Computed values

Compound; Symmetry; Case; Theory; Result
wurtzite GaN; -; Fe_Ga–Sc_Ga complex, charge +1, spin 2, about C1 symmetry, nucleus: Ga with 4 N at 1.92 to 1.97 Å, 3.24 Å from the atom with the most spin; PBEsol on HSE06 geometries; "⁶⁹Ga nuclear quadrupole coupling eQV_zz/h 14.3 MHz; integrated spin magnetization in the atom's Voronoi volume 0.017 electrons"
beta-Ga2O3; C2/m; Re on Ga's site, charge +2, spin 1, on the Ga site with 6 O at a mean 2.00 Å, about C1 symmetry, nucleus: Ga with 6 O at 1.90 to 2.12 Å, 3.13 Å from the atom with the most spin; DFT-HSE06; "⁶⁹Ga nuclear quadrupole coupling eQV_zz/h 17.5 MHz; EFG asymmetry parameter η 0.66; integrated spin magnetization in the atom's Voronoi volume 0.013 electrons; l = 0 projected spin population in the atom's PAW sphere 0.007 electrons; l = 1 component of the spin population in the atom's PAW sphere 0.006 electrons; d-projected spin magnetization within the atom's PAW sphere 0.002 electrons"